Compound	Case	Functional	Remark	Result	measured
CH3N(CH3)CCH on Al/Ni-terminated NiAl(110)	-	r²SCAN+rVV10//rev-vdW-DF2	the same calculation in rev-vdW-DF2 missed its lab check	adsorption energy E_ads (negative = bound) -2.74 eV; ΔEf (vs. CH4(g), NH3(g), H2(g)) 4.74 eV	-
In-Ga-Zn oxide (amorphous, 10:1:1 metal atomic ratio)	In atom (bonded to 5 O; 2.63 Å from the defect) at an O vacancy holding one H (charge -1; as H on metal; the missing O was bonded to 4 In; nearest metals In at 2.2 Å, In at 2.4 Å, In at 2.5 Å, In at 2.6 Å and In at 2.6 Å)	HSE06 on r²SCAN geometries	such values missed their lab check, which had only other elements; a learned potential made the glass; it may ionize in a larger cell; metals trap two of the electrons, and in HSE06 such forms are almost never as stable as charge +1	¹¹⁵In NQCC (C_Q) -391 MHz	-
Si0.5Ge0.5(100)-(2×1), with one H on each dimer atom, after replacing 6.5 H per nm² by F	removal of one surface atom as SiF3(g), 1.23 nm^2 surface supercell	RPBE//r²SCAN+rVV10	not checked against measurements; a rebuilt layer, which a real surface needn't reach; an upper bound; one random arrangement of the alloy	energy cost of removal at the easiest site found, with any ligands abstracted from the surface 2.26 eV	-
monoclinic zirconia	vacancy–H defect pair (V_O–H_i), global-minimum configuration found for each charge state	DD-r²SCAN	not checked against measurements	relaxation volume of the defect with charge -1, electron chemical potential at the VBM 2.6 Å3; relaxation volume at charge -1, Fermi level at the bottom of the conduction band 2.3 Å3; strain derivative of the defect formation energy, dE_f/dε, for biaxial tension in the (001) plane, q = -1, EF at the VBM -71 meV/%; dE_f/dε (uniaxial stress ∥ [100], tensile ε > 0, q = -1, EF = E_VBM) -85 meV/%	-
elementary step Al(CH3CH(CH2)CH3)2F* → Al(CH3CH(CH2)CH3)2* + F* over the Al–Co-terminated (110) surface of CoAl	-	optB88-vdW//rev-vdW-DF2	this method puts whole depositions too far uphill	reaction energy at infinite separation of the adsorbed species 0.51 eV	-
otherwise H-passivated Ge(001)-2×1 surface	reaction GeH4(g) → GeH3* + H* (dissociative adsorption; GeH3 goes to the Ge atom and H to the Sn atom) at the two atoms of one dimer (bare Ge and bare Sn), periodic surface cell, 2.56 nm²	r²SCAN+rVV10	not checked against measurements	E_ads before reaction (negative = bound) -0.39 eV; product energy referenced to the separated reactants, at the energetically preferred site found -1.56 eV	-
CO adsorption complex on OH-covered amorphous InGaZnO4, with 6.9 OH groups/nm²	intact molecule, surface coverage 0.86 nm^-2	r²SCAN+rVV10	one small patch, and a learned potential made the glass; the surface is metastable, as it has a lower form; at best metastable, as a reacted form is lower in r2SCAN+rVV10; a bond of the surface opens	deformation energy of the surface 2.37 eV; adsorbate contribution to the deformation energy 0.29 eV; interaction energy between the distorted adsorbate and distorted surface -3.14 eV; nonlocal dispersion component of E_ads -0.17 eV; change in vibrational zero-point energy (ZPE) due to adsorption 0.11 eV; ω_max of the adsorbate (harmonic) 1742 cm^-1	-
the gas-phase reaction Sn(NH2)4 → Sn(NH2)3 + NH2	-	a collision-limit estimate on ωB97M(2)//PBE0-D3(BJ)	not checked against measurements	log₁₀ of the upper-bound high-pressure-limit rate coefficient in s⁻¹ at 200 °C -15.9; log₁₀ of the upper-bound high-pressure-limit rate coefficient in s⁻¹ at 300 °C -9.9; log₁₀ of the upper-bound high-pressure-limit rate coefficient in s⁻¹ at 400 °C -5.7	-
reaction InH3(NH3)(g) + e⁻ → InH3⁻(g) + NH3⁺(g) + e⁻	-	CCSD(T)//ωB97X-D3(BJ)	not checked against measurements	thermodynamic threshold (T = 0 K) 10.30 eV	-
gaseous MgH(vinyl)⁻	doublet, anion of: hydrido(vinyl)magnesium	ωB97X-D3(BJ)	-	ZPVE 1.206 eV; harmonic frequency of the softest vibrational mode 145 cm^-1; highest vibrational frequency in the harmonic approximation 3115 cm^-1	-
hydrogenated amorphous silicon, with 10% H (modelled as H12Si108)	reaction Si-Si + NH3 → Si-NH2 + H-Si of one molecule with one Si-Si bond, at one 2.48 Å bond picked for a low transition state, with the attacked Si bonded to 1 H and 3 Si, and the leaving Si to 4 Si at angles of 101°, 118° and 126° to the bond	PBE0-D3(BJ) on r²SCAN+rVV10 geometries	a learned potential made the glass	computed Eg(Γ) before the molecule arrives 2.23 eV; computed HOMO–LUMO gap of the reactant-complex cell at Γ 2.08 eV; computed band gap Eg of the simulation cell (Γ point, product) 2.20 eV	-
CCHCHO_ads on cobalt (0001)	-	rev-vdW-DF2	-	net QTAIM charge on the adsorbate -0.84 e; Δφ on adsorption at 0.85 nm² per adsorbate -0.54 eV; ω_max of the adsorbate (harmonic) 3043 cm^-1	-
In-Ga-Zn oxide (amorphous, 4:1:1 metal atomic ratio)	O atom (bonded to 2 In and 1 Ga; to 2 In and 2 Ga without the defect; 3.24 Å from the defect) at an O vacancy (charge 0; the missing O was bonded to 2 In and 1 Ga; nearest metals In at 1.6 Å, In at 1.8 Å, Ga at 2.8 Å, In at 3.2 Å and In at 3.9 Å)	DFT-r2SCAN	such values missed their lab check; a learned potential made the glass; includes a lasting rearrangement of the glass	oxygen-17 quadrupolar coupling C_Q 4.73 MHz; quadrupolar asymmetry parameter ηQ 0.21	-
diamond cubic silicon	Nb in an interstitial position, M_tot = 3 μ_B at q = +2, M_tot = 2 μ_B at q = +1	DD-r²SCAN	-	charge-state transition level (2+/+) referenced to the VBM 0.21 eV; charge-state transition level (2+/+) under the CBM 0.94 eV	Si (Fd-3m): defect level above the valence band = 0.18 eV (single crystal, for Nb, double donor, interstitial, DLTS)
oxidation by CH3COOOH in aqueous solution of the Si–Ge bond in SiGe under native oxide (modeled as a Si(OSiH3)2(GeH3)-GeH3 cluster)	multistep oxidation in 1 M etchant with 3 extra explicit solvent waters	PBE0-D3(BJ)/SMD//B3LYP-D4	this method missed its lab check; the change with temperature is unreliable; ωB97M-V's barriers for Ge and SiGe are far above those from measured etch rates	log10 of the pseudo-first-order Eyring rate constant per bond in s⁻¹ at 80 °C and 1 mol/L etchant 0.3	-
polar orthorhombic (Pca21) HfO2 with Sc on 3.12% of the cation sites and Ta on 3.12% of the cation sites	stress-free, one quasi-random Hf30ScTaO64 cell, single domain, axis 1 the long one and 3 along the polarization as counted from fluorite	r²SCAN+rVV10	not checked against measurements	stiffness tensor element c44 98 GPa; stiffness tensor element c55 99 GPa; stiffness tensor element c66 141 GPa	-
unsupported (011) nanosheet comprising 8 cationic layers of m-Hf0.5Zr0.5O2 (P21/c)	Hf/Zr in alternate layers, double-sided adsorption, 3 H2O per side, cell area 38 Å²	r²SCAN on r²SCAN+rVV10 geometries	not checked against measurements	excess energy over the bulk monoclinic (P21/c) polymorph and free H2O molecules at 0 K -69.0 meV per cation	-
bond scission of adsorbed (CH3)3CNH2 that gives CH3C(CH2)(CH3)NH2* and H* on molybdenum (110)	-	harmonic transition-state theory on r²SCAN+rVV10//rev-vdW-DF2	the same calculation in rev-vdW-DF2 missed its lab check on barriers	log10(kf/s⁻¹) at 200 °C 6.7; log10(kf/s⁻¹) at 300 °C 7.7; log10(kf/s⁻¹) at 400 °C 8.3; log10 of the site-normalized backward rate constant in s⁻¹ at unit coverages, 300 °C 1.8; log10 of the reactive sticking probability at 300 °C 0.0	-
wurtzite aluminum nitride	Si incorporated on the N sublattice, M_tot = 0 μ_B at q = +5, M_tot = 1 μ_B at q = +4, metastable state at q = +4	HISS	the same atoms are lower as another defect; it has rearranged away from the named sites; one charge is never the lowest (negative U); an unsure charge correction; one vibration describes it poorly; such values missed their lab check	electron–phonon coupling strength (Huang–Rhys factor) in charge state +5, from the geometry of charge state +4 48; effective vibrational energy ħΩ of the charge +5 state along the +5/+4 configuration coordinate 45 meV; electron–phonon coupling strength (Huang–Rhys factor) in charge state +4, from the geometry of charge state +5 54; effective vibrational energy ħΩ of the charge +4 state along the +5/+4 configuration coordinate 27 meV	-
SiMeCl3 adsorbed on amorphous SiO2 with 4.1 OH per nm²	intact molecule, surface coverage 0.69 nm^-2	HSE06-D3//r²SCAN+rVV10	the same calculation in r2SCAN+rVV10 missed its lab check; one small patch, and a learned potential made the glass; the surface is metastable, as it has a lower form	adsorption energy (negative if bound) -0.86 eV	-
antipolar Pbca phase of HfO2 with 6.25% Si substitution on the cation sublattice	on a (001) polar-phase template at +2% epitaxial strain, in its own energetically favored orientation, one Hf30Si2O64 quasirandom configuration	DFT-r2SCAN	not checked against measurements	energy difference with respect to the film in the monoclinic phase 121.3 meV per formula unit	-
Cu in place of one Si atom 0.4 Å below the Sc-terminated ScSi(010) surface	axes c < a < b	BEEF-vdW on rescaled rev-vdW-DF2 geometries	the same calculation in rev-vdW-DF2 missed its lab check on pure metals	Cu_Si defect formation energy with chemical potentials from solid Cu and solid Si 1.05 eV	-
the gas-phase oxidative addition Ru(Me-amd)2(CO) + H2 → RuH2(Me-amd)2(CO)	Me-amd: N,N'-dimethylacetamidinate	ωB97X-D3(BJ)	-	Hirshfeld partial charge on the Ru atom of the first reactant 0.47 e; length of the reacting H–H bond in the second reactant 0.76 angstrom; H–H Mayer BO (reacting bond of reactant 2) 1.00	-
the gas-phase ion-pair formation e⁻ + ZnMe(nPr) → ZnMe⁻ + nPr⁺ (rearranged) + e⁻	-	B2GP-PLYP-D3(BJ)//ωB97X-D3(BJ)	not checked against measurements	thermodynamic threshold (T = 0 K) 9.28 eV	-